First-principles data

| compound | system | theory | Wiberg bond order between gallium and the ammonia nitrogen | minimum Ga–water Wiberg bond order | largest Ga–water Wiberg bond order |
|---|---|---|---|---|---|
| triply charged cation [Ga(NH3)(H2O)5]³⁺ in water | octahedral structure, 2S + 1 = 1 | ωB97M-V/SMD//B3LYP-D4 with no outer waters | 0.49 | 0.39 | 0.40 |